Simulation summary

According to r²SCAN+rVV10, La8GeSe4S3 (R-3m) has a computed electronic band gap of 0.00 eV. At the DFT-r2SCAN level, ZrHfSc₂ (No. 25) shows a computed electronic band gap of 0.00 eV. At the DFT-r2SCAN level, YZrAu4Zn2 (P4/mmm) shows a computed electronic band gap of 0.00 eV. According to DFT-HSE06, CdAg₂GeCl₆ (No. 146) has a computed electronic band gap of 3.64 eV. At the DFT-HSE06 level, RbK2Pb2F7 (C2/m) shows a computed electronic band gap of 5.01 eV. According to DFT-r2SCAN, SnPt₄La₂Sb₃ (No. 115) has a computed electronic band gap of 0.00 eV. At the DFT-HSE06 level, MnZn₄Te₅ (No. 156) shows a computed electronic band gap of 2.30 eV. At the DFT-HSE06 level, PuBiLi₂S₄ (No. 10) shows a computed electronic band gap of 2.19 eV.